Computed values

CsSnGaF6 (P1), neutral F vacancy (site 6 of 6), 27-atom cell by DD-r2SCANH => computed ε(lowest unoccupied) − ε(highest occupied) 4.149 eV, net μ_spin per cell 1 μB, largest single-site spin moment (m_max) 0.138 μB